matlockite-type BaFCl (P4/nmm) by GGA-PBE (remark: without LO-TO splitting) => maximum zone-center phonon frequency (no LO-TO splitting) 272 cm⁻¹
In2Ga5AlN8 (#8) by GGA-PBEsol => harmonic average of the effective mass of holes over crystal directions 0.431 m0
InAlPBi (Pmm2) by GGA-PBE => atomic volume 29.2 Å³/atom
Li4ZrCO6 (#5) by r²SCAN+rVV10 => calculated min. direct gap 4.987 eV